* pristine Al(111), surface Al atom (bonded to 7 Al, and to F of the adsorbate; 0.3 Å above the adsorbate-free surface's top heavy atom) beside reacted SF6 (split into F3S (with no bond to the surface) and 3 × F (on Al)), coverage 0.91 per nm²: r²SCAN+rVV10 (remark: other products may be lower) min. Al-Al bond distance 2.80 Å, maximum bond distance r_max(Al–Al) 2.97 Å, Al(surface)-F(adsorbate) bond distance 1.70 Å